Relaxed structures from a DFT study of these cases:
- H2O adsorbed on a full inhibitor layer of 3-hexyne (bound by hexyne + H* → C6H11*; 2.7 per nm²) on amorphous WO3 with 4.1 OH per nm² (a model of tungsten's native oxide)
- the reaction C6H11O* + H2O → C6H12O + OH* at a full inhibitor layer of 3-hexyne (bound by hexyne + H* → C6H11*; 2.7 per nm²) on amorphous WO3 with 4.1 OH per nm² (a model of tungsten's native oxide)
- the reaction C6H11* + H2O → C6H12O + H* at a full inhibitor layer of 3-hexyne (bound by hexyne + H* → C6H11*; 2.7 per nm²) on amorphous WO3 with 4.1 OH per nm² (a model of tungsten's native oxide)

They can include metastable forms and reference structures, such as a clean host or a free molecule. Learned potentials proposed many of the starting structures, and made any amorphous part.

A slab (C24H48O76W24), relaxed in r2SCAN+rVV10 with the first 41 atoms held:
172
Lattice="13 0 0 -6.5 11.2583 0 0 0 32.5" pbc="T T F"
O 9.265 6.312 6
O 4.03 7.802 6.834
O 5.083 1.396 6.901
O 6.802 7.093 6.996
W 8.525 6.497 7.505
O 9.619 2.319 7.848
W 5.19 7.299 7.954
O -4.59 11.031 8.09
O 8.461 4.839 8.161
O -3.351 7.589 8.39
W 5.209 1.922 8.495
O -0.436 8.037 8.541
O 4.078 3.421 8.591
O 6.772 2.964 8.651
O 0 2.267 8.779
O 4.562 5.848 8.786
O 1.914 5.646 9.039
W 8.707 3.062 9.056
O 5.324 8.605 9.173
O 6.236 0.538 9.312
O -2.498 9.727 9.434
O 3.776 1.086 9.534
O 7.17 6.813 9.628
W -1.751 8.041 9.59
W 3.143 4.679 9.686
W -3.952 10.958 9.659
O -5.116 9.355 10.006
O -2.032 6.262 10.066
O 8.383 1.628 10.191
O 9.856 3.882 10.182
O 2.038 3.284 10.321
W 0.402 2.379 10.408
O 1.269 0.734 10.642
W 6.707 8.163 10.662
O -0.513 4.042 10.75
W 7.045 0.512 11.014
O 11.819 1.503 11.228
O 2.555 7.682 11.188
O 1.342 10.29 11.179
O 3.686 5.254 11.291
O -0.996 8.367 11.286
O 5.679 9.828 11.317
W -1.94 4.943 11.439
O 5.274 7.295 11.639
O 5.363 0.199 11.728
O -3.501 10.382 11.774
O 9.239 5.75 11.971
O 7.757 7.906 12.191
W 5.134 11.239 12.219
O -1.014 6.099 12.44
W 3.571 7.035 12.377
O 7.29 1.607 12.541
O 3.214 1.661 12.662
O 3.483 11.014 12.723
O 0.661 2.821 12.822
O 10.573 3.739 12.778
W 3.891 0.127 12.937
W -0.706 8.164 13.179
W 8.744 6.784 13.342
O -2.712 7.687 13.439
O 1.003 8.694 13.357
O 2.34 6.058 13.501
O 3.606 8.477 13.558
O -1.362 9.704 13.663
O 6.146 11.242 13.666
O 7.218 5.909 13.987
O 4.623 5.906 14.099
O 5.318 0.937 14.203
O 6.216 3.475 14.267
W 6.872 1.79 14.386
W 0.761 3.284 14.493
O 9.641 5.421 14.543
W 2.438 9.747 14.467
O -3.644 10.842 14.543
O 1.445 11.247 14.495
O 8.686 2.746 14.557
O 2.664 3.519 14.63
O 11.004 1.804 14.747
W 10.196 3.682 14.686
O -0.86 4.108 14.71
O -0.538 7.163 14.82
O 8.201 8.141 14.892
H -1.313 6.615 15.02
W 3.172 5.28 15.086
O 4.03 10.469 15.339
W 6.24 5.136 15.415
H 0.564 5.821 15.39
O 0.495 1.826 15.481
O 1.17 5.055 15.525
W 11.841 0.481 15.646
W -4.58 9.741 15.635
O 1.881 8.924 15.833
O 4.571 4.434 16.067
O 6.824 10.498 16.078
O 6.85 1.713 16.249
H 3.9 1.87 16.308
O 7.44 4.483 16.43
O 6.021 6.722 16.395
O 3.037 6.489 16.496
O 10.353 3.822 16.553
H -2.669 6.358 16.601
H -1.268 11.036 16.605
O -3.681 9.502 17.068
O 11.523 0.899 17.276
C 3.909 1.364 17.274
H 4.859 8.724 17.305
C 5.16 0.49 17.432
H 3.006 0.759 17.365
C -1.946 4.599 17.436
C -2.02 5.935 17.361
H 8.317 6.406 17.422
C 6.392 1.34 17.465
C 6.447 7.394 17.501
H 2.381 4.264 17.629
C 2.599 6.4 17.796
H -1.317 7.877 17.815
H -0.561 3.077 17.933
C 5.743 8.472 17.886
H 2.473 8.48 17.968
H 8.487 0.156 18.132
H 10.019 0.166 18.064
H 3.882 2.128 18.052
C 7.67 6.857 18.174
C -1.315 6.888 18.28
O 2.767 10.881 18.341
H 7.819 2.543 18.365
C 2.529 5.024 18.4
H -0.263 6.602 18.369
H -1.406 11.166 18.353
C 6.998 1.853 18.549
C -1.193 3.805 18.451
C 2.344 7.529 18.471
H 4.644 4.59 18.578
H 8.222 7.699 18.592
H 6.064 10.384 18.719
H 10.174 2.44 18.861
H 6.852 4.964 18.867
H -0.539 4.48 19.005
H 1.646 4.977 19.041
C 6.074 9.34 19.051
C 3.772 4.685 19.225
C 7.382 5.827 19.268
C 10.872 3.068 19.411
H 7.085 9.134 19.41
H 0.287 9.011 19.497
H -2.969 7.335 19.618
H 8.32 5.469 19.699
C -1.94 6.983 19.676
H 3.634 3.743 19.759
C 1.862 7.571 19.889
H 4.071 9.456 19.874
C 6.589 1.625 19.968
H 10.296 3.777 20.009
H 3.976 5.467 19.958
H 6.042 0.683 20.062
H 11.437 2.422 20.086
H 6.779 6.264 20.068
H 1.23 6.702 20.107
H 1.77 9.722 20.114
H -1.948 6.01 20.171
C 1.108 8.862 20.203
C 5.076 9.192 20.204
H 5.884 2.412 20.269
H -1.382 7.677 20.305
H 8.513 0.883 20.649
H 2.714 7.487 20.575
H 5.062 8.164 20.574
C 7.778 1.64 20.927
H 8.276 2.612 20.904
H 5.346 9.851 21.032
H 0.694 8.837 21.213
H 7.455 1.453 21.952

A slab (C24H48O76W24), relaxed in r2SCAN+rVV10 with the first 41 atoms held:
172
Lattice="13 0 0 -6.5 11.2583 0 0 0 32.5" pbc="T T F"
O 9.265 6.312 6
O 4.03 7.802 6.834
O 5.083 1.396 6.901
O 6.802 7.093 6.996
W 8.525 6.497 7.505
O 9.619 2.319 7.848
W 5.19 7.299 7.954
O -4.59 11.031 8.09
O 8.461 4.839 8.161
O -3.351 7.589 8.39
W 5.209 1.922 8.495
O -0.436 8.037 8.541
O 4.078 3.421 8.591
O 6.772 2.964 8.651
O 0 2.267 8.779
O 4.562 5.848 8.786
O 1.914 5.646 9.039
W 8.707 3.062 9.056
O 5.324 8.605 9.173
O 6.236 0.538 9.312
O -2.498 9.727 9.434
O 3.776 1.086 9.534
O 7.17 6.813 9.628
W -1.751 8.041 9.59
W 3.143 4.679 9.686
W -3.952 10.958 9.659
O -5.116 9.355 10.006
O -2.032 6.262 10.066
O 8.383 1.628 10.191
O 9.856 3.882 10.182
O 2.038 3.284 10.321
W 0.402 2.379 10.408
O 1.269 0.734 10.642
W 6.707 8.163 10.662
O -0.513 4.042 10.75
W 7.045 0.512 11.014
O 11.819 1.503 11.228
O 2.555 7.682 11.188
O 1.342 10.29 11.179
O 3.686 5.254 11.291
O -0.996 8.367 11.286
O 5.676 9.822 11.317
W -1.941 4.941 11.444
O 5.279 7.285 11.631
O 5.362 0.211 11.728
O -3.498 10.39 11.781
O 9.238 5.754 11.981
O 7.753 7.915 12.2
W 5.123 11.237 12.21
O -1.012 6.1 12.439
W 3.576 7.032 12.371
O 7.307 1.59 12.552
O 3.214 1.67 12.659
O 3.472 11.015 12.717
O 0.653 2.819 12.826
O 10.569 3.752 12.791
W 3.893 0.139 12.942
W -0.706 8.169 13.174
W 8.747 6.796 13.346
O -2.708 7.7 13.421
O 1.008 8.69 13.357
O 2.35 6.055 13.495
O 3.625 8.477 13.544
O 12.633 0.004 13.654
O -1.354 9.712 13.655
O 7.226 5.917 13.996
O 4.632 5.895 14.095
O 5.322 0.943 14.206
O 6.237 3.471 14.259
W 6.883 1.785 14.397
W 0.756 3.282 14.496
W 2.448 9.732 14.458
O 1.446 11.23 14.515
O 8.692 2.763 14.577
O 2.66 3.504 14.631
O 9.657 5.449 14.563
O -3.637 10.861 14.557
W 10.197 3.705 14.708
O -0.861 4.116 14.715
O 10.994 1.82 14.756
O -0.548 7.161 14.814
O 8.239 8.143 14.919
H -1.313 6.586 14.971
W 3.181 5.263 15.075
O 4.031 10.467 15.319
W 6.247 5.126 15.415
H 0.571 5.83 15.361
O 0.481 1.832 15.494
O 1.174 5.061 15.499
W 11.824 0.488 15.64
W -4.593 9.762 15.637
O 1.933 8.878 15.822
H -0.252 10.266 16.001
O 6.796 10.495 16.033
O 4.583 4.409 16.053
O 6.842 1.715 16.26
O 7.452 4.475 16.426
O 6.03 6.709 16.406
O 3.057 6.455 16.498
O 10.373 3.833 16.574
H 4.528 0.642 16.726
H -2.438 6.361 16.697
H -1.42 9.467 17.047
C -0.64 10.225 17.016
O -3.757 9.593 17.116
O 11.493 0.86 17.28
H 4.952 8.768 17.278
C 5.297 0.323 17.439
H 8.34 6.352 17.446
C 6.357 1.376 17.481
H 2.298 4.233 17.532
C -1.889 4.521 17.5
C -1.847 5.861 17.461
C 6.487 7.385 17.497
H 0.178 9.914 17.669
C 2.665 6.332 17.808
H -0.496 7.442 17.846
C 5.827 8.497 17.863
H -0.666 2.867 17.995
H 9.957 0.166 18.076
H 2.661 8.409 18.057
H 8.433 0.275 18.18
C 7.681 6.809 18.186
C 2.501 4.934 18.344
O 2.669 10.928 18.341
H 4.814 0.253 18.414
H 7.628 2.755 18.355
C -1.114 6.741 18.419
C -1.25 3.63 18.514
H 4.581 4.349 18.505
C 2.512 7.447 18.536
C 6.867 2.004 18.554
H 8.241 7.625 18.639
H 6.243 10.417 18.63
H 9.96 2.443 18.811
H 6.728 4.964 18.839
H -2.678 8.211 18.758
H 1.61 4.914 18.977
H -0.422 6.154 19.025
C 6.201 9.387 19
H -0.56 4.214 19.122
C 3.705 4.441 19.147
C 7.323 5.776 19.257
C -2.055 7.528 19.335
C 10.711 2.957 19.409
H 7.2 9.145 19.368
H 3.495 3.459 19.577
H 8.231 5.338 19.677
H 0.479 8.839 19.768
H 4.199 9.606 19.812
H -2.709 6.851 19.888
C 6.451 1.808 19.975
H 10.205 3.7 20.03
H 3.944 5.128 19.96
C 2.131 7.452 19.983
H 5.809 0.93 20.072
H 11.177 2.217 20.063
H 6.754 6.237 20.067
H -1.49 8.118 20.058
H 1.547 6.559 20.229
C 5.198 9.334 20.155
H 1.985 9.598 20.244
H 5.847 2.669 20.289
C 1.369 8.711 20.386
H 8.289 0.85 20.637
H 3.038 7.382 20.597
H 5.154 8.33 20.583
C 7.645 1.684 20.923
H 8.249 2.593 20.902
H 5.486 10.029 20.946
H 1.056 8.661 21.431
H 7.308 1.528 21.949

A slab (C24H46O75W24), relaxed in r2SCAN+rVV10 with the first 41 atoms held:
169
Lattice="13 0 0 -6.5 11.2583 0 0 0 32.5" pbc="T T F"
O 9.265 6.312 6
O 4.03 7.802 6.834
O 5.083 1.396 6.901
O 6.802 7.093 6.996
W 8.525 6.497 7.505
O 9.619 2.319 7.848
W 5.19 7.299 7.954
O -4.59 11.031 8.09
O 8.461 4.839 8.161
O -3.351 7.589 8.39
W 5.209 1.922 8.495
O -0.436 8.037 8.541
O 4.078 3.421 8.591
O 6.772 2.964 8.651
O 0 2.267 8.779
O 4.562 5.848 8.786
O 1.914 5.646 9.039
W 8.707 3.062 9.056
O 5.324 8.605 9.173
O 6.236 0.538 9.312
O -2.498 9.727 9.434
O 3.776 1.086 9.534
O 7.17 6.813 9.628
W -1.751 8.041 9.59
W 3.143 4.679 9.686
W -3.952 10.958 9.659
O -5.116 9.355 10.006
O -2.032 6.262 10.066
O 8.383 1.628 10.191
O 9.856 3.882 10.182
O 2.038 3.284 10.321
W 0.402 2.379 10.408
O 1.269 0.734 10.642
W 6.707 8.163 10.662
O -0.513 4.042 10.75
W 7.045 0.512 11.014
O 11.819 1.503 11.228
O 2.555 7.682 11.188
O 1.342 10.29 11.179
O 3.686 5.254 11.291
O -0.996 8.367 11.286
O 5.687 9.825 11.329
W -1.941 4.943 11.442
O 5.271 7.293 11.636
O 5.363 0.194 11.728
O -3.503 10.384 11.775
O 9.238 5.743 11.975
O 7.752 7.9 12.193
W 5.13 11.24 12.221
O -1.015 6.1 12.439
W 3.572 7.033 12.375
O 7.281 1.619 12.533
O 3.219 1.665 12.658
O 3.477 11.01 12.72
O 0.662 2.818 12.847
O 10.583 3.741 12.789
W 3.892 0.13 12.936
W -0.707 8.168 13.176
W 8.747 6.784 13.345
O 1.004 8.695 13.338
O -2.714 7.693 13.423
O 2.345 6.049 13.502
O 3.604 8.471 13.56
O 12.624 0.009 13.673
O -1.36 9.707 13.667
O 7.226 5.907 14.005
O 4.632 5.895 14.098
O 5.317 0.939 14.204
O 6.206 3.477 14.279
W 6.871 1.791 14.385
W 2.433 9.753 14.449
O 7.95 0 14.466
O 8.68 2.774 14.547
W 0.761 3.282 14.517
O 9.655 5.437 14.547
O -3.643 10.85 14.543
O 2.667 3.518 14.65
W 10.196 3.692 14.696
O -0.856 4.113 14.722
O 10.981 1.814 14.806
O -0.54 7.163 14.812
O 8.218 8.143 14.896
H -1.305 6.597 14.999
W 3.18 5.282 15.087
O 4.011 10.457 15.347
W 6.246 5.126 15.426
H 0.573 5.824 15.41
O 0.477 1.831 15.508
O 1.18 5.061 15.549
W -4.577 9.747 15.634
W 11.82 0.477 15.682
O 1.836 8.942 15.809
O 4.57 4.447 16.087
O 6.822 10.498 16.056
O 6.873 1.697 16.24
H 3.962 1.878 16.337
O 7.441 4.46 16.438
O 6.058 6.716 16.419
O 3.071 6.531 16.466
O 10.356 3.854 16.565
H -2.637 6.391 16.615
H -1.246 11.023 16.661
O -3.686 9.528 17.076
O 11.512 0.843 17.317
C 3.971 1.387 17.311
C -1.959 5.96 17.345
H 5.022 8.791 17.285
H 3.06 0.796 17.415
C -1.898 4.623 17.417
H 8.364 6.332 17.418
C 5.21 0.497 17.474
C 6.463 1.315 17.472
C 6.53 7.384 17.507
H 2.292 4.417 17.737
H -1.169 7.883 17.723
C 2.654 6.535 17.771
H 2.666 8.606 17.782
H -0.507 3.086 17.85
C 5.887 8.504 17.877
H 3.96 2.166 18.076
C 7.743 6.814 18.173
C -1.196 6.909 18.22
H 7.969 2.449 18.327
H -0.153 6.585 18.297
C -1.109 3.82 18.396
C 2.477 7.719 18.372
H -1.356 11.194 18.408
C 7.127 1.794 18.534
C 2.528 5.205 18.458
H 4.633 4.696 18.563
H 8.328 7.643 18.569
H 6.616 10.358 18.573
H 10.295 2.439 18.876
H -0.422 4.487 18.92
H 6.897 4.945 18.899
C 6.278 9.405 18.998
H 1.679 5.251 19.145
C 3.791 4.838 19.24
H 0.349 9.253 19.161
C 7.44 5.808 19.284
C 10.995 3.089 19.396
H 4.271 10.116 19.409
C -1.785 7.071 19.624
H -2.804 7.456 19.575
H 7.122 8.993 19.554
H 1.837 10.091 19.572
H 8.374 5.443 19.719
H 3.64 3.914 19.802
C 1.967 7.935 19.758
C 1.196 9.251 19.849
H 4.05 5.631 19.945
C 6.751 1.567 19.962
H 10.429 3.803 19.999
C 5.122 9.7 19.953
H 6.257 0.598 20.079
H -1.409 2.465 20.065
H 6.846 6.266 20.078
H 1.331 7.101 20.075
H -1.814 6.115 20.15
H -1.192 7.769 20.218
H 6.007 2.318 20.266
H 2.797 7.96 20.473
H 4.795 8.791 20.459
H 8.722 0.945 20.635
H 5.421 10.426 20.711
C 7.947 1.664 20.905
H 8.392 2.659 20.86
H 0.825 9.428 20.86
H 7.65 1.474 21.938

A slab (C18H36O75W24), relaxed in r2SCAN+rVV10 with the first 41 atoms held:
153
Lattice="13 0 0 -6.5 11.2583 0 0 0 32.5" pbc="T T F"
O 9.265 6.312 6
O 4.03 7.802 6.834
O 5.083 1.396 6.901
O 6.802 7.093 6.996
W 8.525 6.497 7.505
O 9.619 2.319 7.848
W 5.19 7.299 7.954
O -4.59 11.031 8.09
O 8.461 4.839 8.161
O -3.351 7.589 8.39
W 5.209 1.922 8.495
O -0.436 8.037 8.541
O 4.078 3.421 8.591
O 6.772 2.964 8.651
O 0 2.267 8.779
O 4.562 5.848 8.786
O 1.914 5.646 9.039
W 8.707 3.062 9.056
O 5.324 8.605 9.173
O 6.236 0.538 9.312
O -2.498 9.727 9.434
O 3.776 1.086 9.534
O 7.17 6.813 9.628
W -1.751 8.041 9.59
W 3.143 4.679 9.686
W -3.952 10.958 9.659
O -5.116 9.355 10.006
O -2.032 6.262 10.066
O 8.383 1.628 10.191
O 9.856 3.882 10.182
O 2.038 3.284 10.321
W 0.402 2.379 10.408
O 1.269 0.734 10.642
W 6.707 8.163 10.662
O -0.513 4.042 10.75
W 7.045 0.512 11.014
O 11.819 1.503 11.228
O 2.555 7.682 11.188
O 1.342 10.29 11.179
O 3.686 5.254 11.291
O -0.996 8.367 11.286
O 5.683 9.841 11.304
W -1.935 4.938 11.453
O 5.28 7.304 11.647
O 5.371 0.164 11.734
O -3.505 10.389 11.776
O 9.246 5.757 12.03
O 7.777 7.914 12.194
W 5.129 11.236 12.222
W 3.571 7.034 12.376
O 7.251 1.652 12.504
O -1.016 6.106 12.47
O 3.242 1.689 12.598
O 3.472 10.976 12.704
O 0.662 2.78 12.797
O 10.586 3.732 12.758
W 3.884 0.153 12.929
W -0.723 8.161 13.185
O 0.991 8.781 13.253
W 8.734 6.812 13.372
O 2.318 6.054 13.485
O -2.69 7.65 13.512
O 3.583 8.469 13.559
O -1.391 9.69 13.681
O 6.129 11.176 13.678
O 7.218 5.932 14.018
O 4.599 5.9 14.092
O 5.306 0.948 14.192
O 6.155 3.507 14.247
W 6.85 1.841 14.343
O 7.933 0.023 14.42
O 8.659 2.789 14.417
W 2.372 9.76 14.391
W 0.736 3.239 14.473
O -3.709 10.926 14.519
O 10.974 1.741 14.623
O 2.648 3.497 14.618
O 9.622 5.398 14.635
W 10.168 3.696 14.698
O -0.885 4.052 14.68
O -0.369 7.262 14.86
O 8.175 8.217 14.877
W 3.129 5.263 15.058
H 0.461 5.732 15.326
W 6.209 5.143 15.423
H 0.258 7.792 15.397
O 3.941 10.442 15.361
O 0.457 1.789 15.458
O 1.119 5.012 15.486
W 11.748 0.472 15.628
W -4.648 9.827 15.616
O 1.72 8.922 15.733
O 4.533 4.461 16.07
O 6.732 10.516 16.118
O 6.923 1.718 16.188
O 7.399 4.443 16.416
O 6.039 6.717 16.423
H 4.21 1.788 16.457
O 10.304 3.511 16.544
O 2.949 6.491 16.454
H -1.074 10.9 16.777
H 10.704 2.746 17.007
O -3.735 9.627 17.041
O 11.377 1.061 17.202
H 8.418 6.465 17.309
C 6.785 1.145 17.408
H 4.867 8.636 17.407
C 4.288 1.351 17.453
C 6.516 7.385 17.511
C 5.492 0.409 17.558
H 2.445 4.242 17.6
H 3.367 0.806 17.665
C 2.442 6.388 17.728
H 2.129 8.437 17.794
C 5.787 8.424 17.948
H 8.581 1.988 17.966
C 7.793 6.873 18.107
H 4.38 2.171 18.168
C 7.751 1.375 18.307
C 2.051 7.509 18.346
C 2.473 5.024 18.362
H 8.339 7.719 18.527
H -1.021 11.146 18.516
H 4.619 4.91 18.634
H 7.048 4.943 18.795
H 5.912 10.324 18.86
H 1.568 4.892 18.959
H -0.63 7.703 19.059
C 6.11 9.279 19.124
C 3.714 4.842 19.237
C 7.581 5.808 19.187
H 0.176 9.262 19.184
H 2.5 10.366 19.247
H 7.171 9.211 19.372
H 8.545 5.459 19.563
H 9.966 0.513 19.669
C 7.819 0.866 19.703
H 3.702 3.868 19.731
C 1.444 7.585 19.706
C 0.081 8.28 19.652
C 2.546 11.233 19.909
H 6.911 0.321 19.969
H 3.761 5.618 20.003
H 7.012 6.214 20.026
H 4.206 8.959 20.114
H 1.346 6.595 20.156
H 7.883 1.718 20.391
H 2.104 8.158 20.368
C 5.268 8.912 20.352
H 5.488 7.895 20.684
H -0.333 8.418 20.653
H 2.612 10.88 20.94
H 5.464 9.595 21.18

A slab (C24H48O76W24), relaxed in r2SCAN+rVV10 with the first 41 atoms held:
172
Lattice="13 0 0 -6.5 11.2583 0 0 0 32.5" pbc="T T F"
O 9.265 6.312 6
O 4.03 7.802 6.834
O 5.083 1.396 6.901
O 6.802 7.093 6.996
W 8.525 6.497 7.505
O 9.619 2.319 7.848
W 5.19 7.299 7.954
O -4.59 11.031 8.09
O 8.461 4.839 8.161
O -3.351 7.589 8.39
W 5.209 1.922 8.495
O -0.436 8.037 8.541
O 4.078 3.421 8.591
O 6.772 2.964 8.651
O 0 2.267 8.779
O 4.562 5.848 8.786
O 1.914 5.646 9.039
W 8.707 3.062 9.056
O 5.324 8.605 9.173
O 6.236 0.538 9.312
O -2.498 9.727 9.434
O 3.776 1.086 9.534
O 7.17 6.813 9.628
W -1.751 8.041 9.59
W 3.143 4.679 9.686
W -3.952 10.958 9.659
O -5.116 9.355 10.006
O -2.032 6.262 10.066
O 8.383 1.628 10.191
O 9.856 3.882 10.182
O 2.038 3.284 10.321
W 0.402 2.379 10.408
O 1.269 0.734 10.642
W 6.707 8.163 10.662
O -0.513 4.042 10.75
W 7.045 0.512 11.014
O 11.819 1.503 11.228
O 2.555 7.682 11.188
O 1.342 10.29 11.179
O 3.686 5.254 11.291
O -0.996 8.367 11.286
O 5.681 9.831 11.313
W -1.936 4.946 11.437
O 5.269 7.3 11.64
O 5.363 0.194 11.728
O -3.501 10.381 11.775
O 9.241 5.757 11.965
O 7.759 7.911 12.188
W 5.137 11.239 12.219
O -1.013 6.103 12.443
W 3.569 7.031 12.38
O 7.28 1.625 12.524
O 3.212 1.665 12.644
O 3.485 11.002 12.725
O 0.643 2.808 12.825
O 10.579 3.743 12.77
W 3.888 0.133 12.935
W -0.71 8.163 13.184
W 8.749 6.789 13.336
O -2.71 7.697 13.432
O 1.008 8.693 13.372
O 2.321 6.065 13.516
O 3.605 8.475 13.556
O -1.357 9.708 13.659
O 6.152 11.238 13.66
O 7.21 5.923 13.966
O 4.612 5.904 14.082
O 5.309 0.944 14.202
O 6.199 3.494 14.241
O 7.941 0.002 14.446
W 6.858 1.812 14.368
W 2.431 9.766 14.426
O 8.685 2.76 14.518
W 0.752 3.276 14.495
O 9.64 5.424 14.532
O -3.656 10.854 14.541
O 2.648 3.523 14.589
O 11.012 1.816 14.722
W 10.195 3.681 14.675
O -0.855 4.127 14.709
O -0.554 7.182 14.834
O 8.194 8.151 14.882
H -1.321 6.626 15.042
W 3.158 5.278 15.086
O 4.026 10.491 15.312
W 6.228 5.15 15.38
O 0.491 1.82 15.488
H 0.563 5.763 15.524
W 11.833 0.494 15.648
O 1.182 5.007 15.603
W -4.599 9.752 15.628
O 1.919 9.012 15.861
O 4.548 4.419 16.032
O 6.802 10.498 16.087
O 6.897 1.722 16.213
O 7.438 4.506 16.39
O 5.981 6.721 16.376
O 10.339 3.811 16.543
O 3.035 6.509 16.477
H 4.138 1.687 16.563
H -2.888 6.318 16.615
H -0.968 10.865 16.708
O -3.705 9.506 17.062
O 11.466 0.915 17.264
H 4.758 8.688 17.307
C -2.003 4.628 17.427
C -2.206 5.951 17.375
H 8.269 6.466 17.442
C 5.52 0.315 17.544
C 4.24 1.155 17.511
C 6.719 1.203 17.453
C 6.371 7.384 17.503
H 2.529 9.983 17.539
H 3.362 0.526 17.659
H 1.3 7.942 17.67
H -0.509 3.193 17.847
C 2.787 6.5 17.838
H -1.745 7.953 17.874
C 5.64 8.442 17.89
H 2.575 3.708 18.013
H 3.496 11.099 17.953
H 8.298 2.346 18.13
H 4.526 5.3 18.125
C 7.579 6.848 18.194
H 4.266 1.899 18.307
H -0.507 6.798 18.315
C -1.587 6.958 18.297
C 1.856 7.31 18.35
O 2.978 10.363 18.304
C 7.54 1.623 18.424
C -1.143 3.894 18.4
H -0.934 10.988 18.463
C 3.597 5.529 18.641
H 6.773 4.896 18.742
H 8.084 7.678 18.688
H 5.707 10.325 18.836
C 2.825 4.242 18.933
H -0.482 4.616 18.885
H 10.4 2.392 18.962
C 5.927 9.284 19.087
C 7.291 5.736 19.206
H 6.987 9.235 19.349
C 11.051 3.119 19.445
H 1.894 4.458 19.459
H 3.419 3.569 19.555
H 8.23 5.352 19.608
H 3.872 6.015 19.58
H 0.101 9.01 19.591
C -2.117 6.932 19.733
H -3.191 7.114 19.761
C 1.524 7.393 19.81
C 7.484 1.228 19.858
H 6.757 0.428 20.011
H 10.434 3.794 20.042
H 6.686 6.102 20.037
H 4.019 8.948 20.045
H 1.713 9.538 20.046
H 8.457 0.812 20.14
H -1.283 2.574 20.115
H 0.787 6.62 20.068
H -1.932 5.967 20.207
C 0.97 8.758 20.205
H -1.632 7.7 20.336
C 5.076 8.889 20.301
H 2.405 7.163 20.416
H 6.18 2.835 20.531
H 5.306 7.872 20.625
H 7.897 3.205 20.663
C 7.157 2.411 20.773
H 5.265 9.564 21.139
H 0.659 8.767 21.251
H 7.147 2.1 21.82

A molecule (C6H12O), relaxed in r2SCAN+rVV10:
19
C6H12O
H 0.083 0.95 0.974
C 1.71 -0.8 1.913
C 1.048 -1.609 0.812
C -0.008 -0.895 0.032
C -0.412 0.368 0.208
C -1.46 1.057 -0.612
C -0.875 1.877 -1.767
H 2.209 0.083 1.512
H 2.46 -1.403 2.425
H 0.982 -0.469 2.655
H 0.592 -2.515 1.228
H 1.799 -1.968 0.099
H -2.188 0.338 -1.011
H -2.046 1.717 0.034
H -0.185 2.633 -1.388
H -1.658 2.386 -2.333
H -0.315 1.238 -2.452
O -0.531 -1.733 -0.918
H -1.206 -1.255 -1.412
